the cleavage of adsorbed Ru(C₆H₆)(chd) into surface-bound Ru(C₆H₆) and chd fragments on Ru(101̄5) (chd: 1,3-cyclohexadiene) was studied in rev-vdW-DF2 (remark: the barrier may be too low, as DFT didn't follow the whole path; DFT didn't follow the whole path), where its r(Ru···C) of the scissile bond in the transition structure equals 2.94 Å, its abs(ν_imag) at the TS, rigid slab equals 65 cm^-1, its q_ads(TS), net Bader charge equals -0.80 e and its ZPE correction to the forward barrier equals -0.08 eV.